DFT results

rev-vdW-DF2//r2SCAN+rVV10 run on α-AlF3(01-12) with an added AlF3 monomer, reaction Al(TMEDA)* + 3 F* → AlF3(TMEDA)(g) (TMEDA = tetramethylethylenediamine) at the added Al atom (originally bonded to 5 F), 1.92 nm² cell (remark: not checked against measurements) finished: energy to desorb the etch product = 3.45 eV
PBE0-D3(BJ)//ωB97X-D3(BJ) run on gas-phase dissociative electron attachment e⁻ + TaCl4(StBu) → TaCl4⁻ + StBu (remark: not checked against measurements; a ground state's spin is unsure) finished: reaction threshold energy from thermochemistry at 0 K = 0.96 eV
RPBE on r2SCAN geometries run on Mo (Im-3m), F in an interstitial site at the coherent twin boundary with (112) twin plane (remark: not checked against measurements; may not be converged with the cell's size) finished: segregation energy at the lowest-energy site in the fault (negative = bound) = -1.201 eV
PBE0-D3(BJ)//ωB97X-D3(BJ) run on Co–S bond in gas-phase CoS (remark: not checked against measurements) finished: BDE(0 K) = 3.59 eV
r2SCAN on r2SCAN+rVV10 geometries run on a-Al2O3 with F coverage of 7.2 nm⁻², Cl atom (in BCl2; bonded to B; Cl-B 1.75 Å) of reacted BCl3 (split into BCl2 (on O) and Cl (on Al)), coverage 0.90 per nm² (remark: one small patch, and a learned potential made the glass; the surface is metastable, as it has a lower form; other products may be lower) finished: initial-state Bader charge of Cl (no core hole) = -0.70 e, net Bader charge of the core-ionized chlorine atom, core-hole charge included = 0.07 e, increase in the adsorbate's Bader electron population with the core hole (an overestimate of the charge transfer) = 0.15
hybrid DFT (HSE06) run on monoclinic (P21/c) ZrO2 with Y on 6.25% of the cation sites, Ti on 3.12% of the cation sites and compensating vacancies on 1.56% of the O sites, stress-free, one quasi-random Zr29Y2TiO63 cell (remark: not checked against measurements) finished: average ion-clamped dielectric constant ε∞ = 4.46
transition-state theory on r2SCAN+rVV10 run on pristine Cu(111), reaction [C5H3N]H* + RuO4 → [C5H3N]ORuO2(OH)* at a full inhibitor layer of pyridine (bound by pyridine → C5H4N* + ½ H2; 4.7 per nm²), 1.48 nm² cell, gas at 10 Pa (remark: not checked against measurements; with estimated vibrations) finished: Arrhenius activation energy of the reaction from the adsorbed state at 250 °C = 1.86 eV, log10 A (s⁻¹), reaction from the adsorbed state, 250 °C = 13.2, log10 of the surface reaction rate constant relative to the adsorbed state, k in s⁻¹, T = 250 °C = -4.7, log kb (base 10, backward reaction, s⁻¹) at 250 °C = -2.5, base-10 logarithm of the reactive sticking coefficient, 250 °C = 0.0
r2SCAN+rVV10 run on pristine hexagonal La2O3(0001), surface O atom (bonded to 4 La; 0.8 Å below the adsorbate-free surface's top heavy atom; one of 3 alike) beside the adsorbed product of the step HfCl4 → HfCl3* + Cl*, coverage 0.83 per nm² (remark: the product may have lower forms) finished: shortest O-La bond distance = 2.30 Å, largest bond length d(O–La) = 2.68 Å
HSE06-D3(BJ)//r2SCAN+rVV10 run on CaF2 (111), reaction Ca* + 2 F* + Sn(acac)2(g) → Ca vacancy + CaF(acac)(g) + SnF(acac)(g) at a top Ca atom (originally bonded to 7 F), 1.52 nm² cell (remark: r2SCAN+rVV10 missed its lab check on which materials etch) finished: overall reaction energy, normalized per atom removed = 5.56 eV
rev-vdW-DF2//r2SCAN+rVV10 run on Ru(0001) with a single adatom, reaction Ru* + 3 Hhfac(g) → Ru(hfac)3(g) + 1.5 H2(g) at the added Ru atom (originally bonded to 3 Ru), 1.57 nm² cell (remark: not checked against measurements; its electronic state is in doubt) finished: overall reaction energy, normalized per atom removed = -1.01 eV
PBEsol ΔSCF on r2SCAN geometries run on β-Si3N4 (P63/m), O on N's site next to interstitial O, charge -3, on the N site with 3 Si at 1.73 to 1.74 Å, atom: Si with 2 O at 1.76 to 1.78 Å, 3 N at 1.84 to 2.02 Å and 1 Si at 2.34 Å, 1.3 Å from the defect (remark: such values missed their lab check; the frozen core may make Si's shifts 10 to 20% too large) finished: change in silicon 2p binding energy from its perfect-crystal value = -2.44 eV
PBE0-D3(BJ)//ωB97X-D3(BJ) run on Sb(CF3)(g) dissociating to Sb(g) and CF3(g) (remark: not checked against measurements) finished: BDE(0 K) = 1.99 eV
PBEsol ΔSCF on r2SCAN+rVV10 geometries run on bare Co(0001) surface, surface Co atom (bonded to 9 Co, and to S of the adsorbate; 0.1 Å above the adsorbate-free surface's top heavy atom; one of 2 alike) beside intact adsorbed EtSH, coverage 1.19 per nm² (remark: its lab check passed, but had no case like this; at best metastable, as a reacted form is lower; about the mean of a spin-split line) finished: cobalt 2p3/2 core-electron binding energy shift (ΔCEBE) from the same level in the substrate = -0.11 eV
DFT (r2SCAN) run on glassy InGaZnO4, O atom (bonded to 2 In and 2 Ga; to 2 In and 1 Ga without the defect; 2.93 Å from the defect) at an O vacancy holding one H (charge -1; as H on metal; the missing O was bonded to 1 In, 1 Ga and 1 Zn; nearest metals In at 1.5 Å, Ga at 1.6 Å, Ga at 2.6 Å, Ga at 3.5 Å and Ga at 3.6 Å) (remark: not checked against measurements; a learned potential made the glass; the structure isn't a minimum in HSE06; metals trap two of the electrons, and in HSE06 such forms are almost never as stable as charge +1; without the cell's charged background, about 0.2 eV higher per unit of positive charge; with the core hole its sign may differ) finished: O 1s binding energy shift in the initial-state approximation, relative to the O mean in the pristine film = -0.62 eV, O 1s binding energy shift in the initial-state approximation, relative to the same atom without the defect = 0.03 eV
RPBE//rev-vdW-DF2 run on IrAl (111) (Pm-3m), outer planes as cut: Al/Ir/Al/Ir at depths of 0.0/0.9/1.7/2.6 Å (remark: not checked against measurements) finished: specific surface energy (at mid-range chemical potentials) = 1.70 J/m2
optB88-vdW//rev-vdW-DF2 run on CHCC(ads) on IrSi(011) (b < a < c setting) with outermost Si layer (remark: the same calculation in rev-vdW-DF2 missed its lab check) finished: formation energy (reference species: CH4(g), H2(g)) = 5.37 eV
r2SCAN+rVV10 run on antipolar orthorhombic Pbca ZrO2 with cation fractions of 12.5% yttrium and 12.5% tantalum, stress-free, one quasi-random Zr24Y4Ta4O64 cell finished: effective coordination number of yttrium = 6.8, average bond length of Y = 2.261 Å, effective coordination number of zirconium = 6.8, average bond length of Zr = 2.150 Å, effective coordination number of tantalum = 6.7, average bond length of Ta = 2.048 Å
LAK ΔSCF on r2SCAN geometries run on TiN(001)/m-HfO2(010)/TiN(001) stack with 7.5 extra O atoms per nm², Hf atom (bonded to 5 O at 1.99 to 2.13 Å; 2.1 Å from the defect's centre; 3.1 Å into the monoclinic HfO2(010) from the electrode's outer plane) at an O vacancy (1.6 Å into the monoclinic HfO2(010) from the electrode's outer plane) in a stack (remark: atoms' shifts narrowly missed their lab check; one small model of the interface; a lower structure may be missing; a final state screened by an electron from the metal, up to 1 eV under the poorly screened one; the shift's zero is unsure by a few tenths of an eV; the frozen core made Hf's shifts 21% too large in test molecules) finished: Hf 4f CLS vs. the average BE 3–5.5 Å from the metal in defect-free m-HfO2(010) = 0.00 eV
HSE06 on r2SCAN+rVV10 geometries run on Pca2_1 ZrO2 (011) slab in vacuum (8 cation layers), polar axis c, at -3% biaxial strain, bare, faces named by its polarization as cut (remark: not checked against measurements; the film left that phase as it relaxed, and what it became depends on the search; the k-mesh can miss a band edge) finished: IE (positive polar face) = 6.65 eV, IE of the P⁻ face = 6.63 eV, electron affinity E_vac − EC on the side with positive bound polarization charge = 1.68 eV, electron affinity of the negative polar surface = 1.66 eV, theoretical Eg (counting any surface states) = 4.97 eV
B2GP-PLYP-D3(BJ)//ωB97X-D3(BJ) run on gaseous Re(NH2), name: amidorhenium (remark: not checked against measurements; a structure keeps a stray imaginary mode) finished: adiabatic electron affinity (AEA) = 0.63 eV
LAK on r2SCAN geometries run on a-Ga-Zn-O (cation ratio Ga:Zn = 1:1), O atom (bonded to 2 Ga and 1 Zn; 1.91 Å from the defect) at interstitial H (charge -1; as a hydroxyl; nearest metals Ga at 2.4 Å, Zn at 2.4 Å, Ga at 2.7 Å, Ga at 2.8 Å and Ga at 2.8 Å) (remark: such values missed their lab check; a learned potential made the glass; metals trap two of the electrons, and in HSE06 such forms are almost never as stable as charge +1; includes a lasting rearrangement of the glass) finished: NQCC C_Q for ¹⁷O = 3.62 MHz
PBE0-D3(BJ)//ωB97X-D3(BJ) run on the gas-phase dissociative ionization e⁻ + Mo(NMe2)4 → Mo(NMe2)3⁺ + NMe2 + 2 e⁻ (remark: not checked against measurements; a ground state's spin is unsure) finished: reaction threshold energy from thermochemistry at 0 K = 8.43 eV
transition-state theory on r2SCAN+rVV10 run on amorphous SiO2 surface with an OH density of 4.1 nm⁻², tetrakis(dimethylamido)hafnium adsorbed on a full inhibitor layer of benzotriazole (bound by benzotriazole + OH* → C6H4N3* + H2O; 2.1 per nm²), less one molecule per cell,, 1.45 nm² cell (remark: not checked against measurements; one patch of a glass that a learned potential made; the reference layer relaxed to a lower form; the slab has a lower form; with estimated vibrations) finished: Arrhenius E_des for intact molecular desorption at 250 °C = 0.89 eV, log10 of the pre-exponential for desorption of the adsorbed molecule without reaction, in s⁻¹, at 250 °C = 20.8, log10 of the molecular desorption rate constant in s⁻¹ at 150 °C = 10.1, log10 of the molecular desorption rate constant in s⁻¹ at 250 °C = 12.2
r2SCAN ΔSCF on r2SCAN+rVV10 geometries run on monoclinic HfO2(-111) hydroxylated to 2.3 bridged and 2.3 terminal OH groups/nm², N atom (in C6H17HfN2O; bonded to 2 C and Hf, and to Hf of the surface) of the adsorbed product of the step O-Hf(NEtMe)3* + H2O → O-Hf(NEtMe)2(OH)* + HNEtMe (earlier: Hf(NEtMe)4 binds at O-H and loses NEtMe as HNEtMe), coverage 0.76 per nm² (remark: not checked against measurements; the product may have lower forms) finished: N 1s core-electron binding energy (CEBE) relative to that of N with 2 C and one Hf as bonded neighbors in the free TEMAH molecule = 0.27 eV, initial-state component of the N 1s XPS chemical shift relative to nitrogen bonded to 2 C and Hf in gaseous tetrakis(ethylmethylamido)hafnium = 1.20 eV, final-state contribution to the N 1s core-level shift relative to N bonded to 2 C and Hf in gas-phase Hf(NEtMe)4 = -0.93 eV